vanadium aluminum carbide (V2AlC) (P63/mmc), substitutional Ga on the vanadium site (Ga(V)) by r²SCAN → Ga site moment, m(Ga) 0 Bohr magnetons, relaxation volume 2.9 Å^3, minimum Ga-C distance 2.16 angstrom, minimum Ga-Al distance 2.68 angstrom